First-principles data

revPBE+D3 run on perovskite KMgF3 in Pm-3m, No. 221 (remark: the highest of several) finished: long-wavelength LO phonon frequency ωLO = 532 1/cm